DFT results

crystal, symmetry, case, functional, remark, result
(0001) Co₁₅IrPt₅₆ surface, P3̄1m, slab: large, RPBE, -, adsorption energy of H2O by RPBE -0.22 eV; adsorption energy of NH3 by RPBE -0.93 eV; adsorption energy of H2O less that of NH3 by RPBE 0.71 eV
NdGeSbO₆, P312, -, r²SCAN, -, bulk modulus 161 GPa
(201̄) Sc₂Rh₃Al₉ surface, C2/c, -, r²SCAN, -, surface energy 1.91 J/m²
CaFe2(PO4)2(OH), Pbam, -, r2SCAN+U, -, bulk modulus 109 GPa
eta-carbide W₃Ni₃C, -, -, r²SCAN, -, density 14.75 g/cm³; energy above competing phases 74 meV/atom; cohesive energy 6.51 eV/atom; states at Fermi level 0.85 per eV per atom
MoRe2PtC2, P-6m2, -, r²SCAN, -, density 16.16 g/cm³; cohesive energy 6.92 eV/atom; states at Fermi level 0.491 per eV per atom
GdSi₆₂P, R3m, -, r²SCAN, -, volume 20.4 Å³ per atom
B2TeO6, P21/c, -, r2SCAN+D4, -, energy of formation -1.84 eV per atom
SrO, P-3m1, -, revTPSS, -, net moment 0.00 μB per atom
Co₂Zn, P2₁/m, -, r²SCAN, -, energy of formation 0.04 eV per atom
(0001) Sc₂TaRe₃ surface, R3̄m, -, r²SCAN, -, surface energy 2.64 J/m²
Hg₈Cd₇PdO₁₆, P1̄, -, HSE06, -, volume 16.5 Å³ per atom
La₅Ag₂Sb, I4/mcm, neutral vacancy on the Sb sublattice, r2SCAN+rVV10, -, change of the net moment by a vacancy -3.11 μB
Ba7Zr8O24, Pm-3m, -, r²SCAN, the magnetic order is undecided, largest atomic moment 0.11 μB; magnetisation 0.04 T; size of the spin polarisation at Fermi level 84 %; lead of parallel spins over the best other order 2 meV per magnetic atom
Zr₂₉Si₈C₈N₃₀, P3̄m1, -, r²SCAN, -, net moment 0.00 μB per atom
Be₄Se₃S, Pmn2₁, -, HSE06, -, net moment 0.00 μB per atom